First-principles data

* SiGa [#225]: SevenNet-0 (machine-learned potential) energy relative to the I-4m2 structure -107.8 meV/atom
* B1 AlSb: PBEsol (remark: doubtful) energy relative to the I-4m2 structure -29.57 meV/atom
* ordered Sn0.5Ge0.5 [#186]: GFN1-xTB (tight binding) energy relative to the I-4m2 structure 149.7 meV/atom
* zinc blende Si0.5Ge0.5 [#216]: PBE energy relative to the I-4m2 structure -282.3 meV/atom
* alpha-quartz SiO2: BKS (force field) energy relative to the I-4m2 structure -289.5 meV/atom